1. Ge-for-Nb substitution in amorphous NbN, average over sites: RPBE on r²SCAN geometries (remark: not checked against measurements; a learned potential made the glass; some hops differ from the host atom's; some hops don't start from their lowest state; sites were chosen for an easy hop of the host's atom) binding energy to a neighbouring Nb vacancy (positive if they attract) -0.24 eV